Calculations on a regular Si-Si bond with added H and OH near the interface of SiO2 on Si0.5Ge0.5(001) strained to Si (1.6 Å into the Si0.5Ge0.5 from interface 1) with DFT (r2SCAN) (remark: one site in one model; shallow levels aren't counted; a lower structure may be missing; its depth differs with its charge) yield a charge state stable throughout the band gap of Si0.5Ge0.5 of 0.00 e.